{"formula": "Pd", "sg": "Fm-3m", "xc": "LAK", "Pd spin moment [μ_B]": 0.46}